Computed values

| formula | symmetry | functional | a-axis length [angstrom] | lattice parameter b [angstrom] | length of lattice vector c [angstrom] |
|---|---|---|---|---|---|
| YSc4GaN6 | P2/m, monoclinic | r2SCAN | 5.566 | 3.208 | 7.892 |